Simulation summary

* InGaZnO$_{4}$ in the amorphous phase, O vacancy (charge +1; the missing O was bonded to 2 In and 1 Zn; nearest metals In at 1.9 Å, In at 1.9 Å, Zn at 2.9 Å, Zn at 3.4 Å and Ga at 3.6 Å): HSE06 on r2SCAN geometries (remark: not checked against measurements; a learned potential made the glass; this form is never the stable one in HSE06) root-mean-square width of the entire electron spin resonance spectrum arising from indium, gallium and hydrogen hyperfine interactions 274.2 mT, standard deviation of the complete electron paramagnetic resonance line shape from hyperfine coupling to all indium, gallium and hydrogen nuclei but the single largest contributor 123.8 mT, spin delocalization (participation ratio, fraction of the ~170-atom cell) 0.042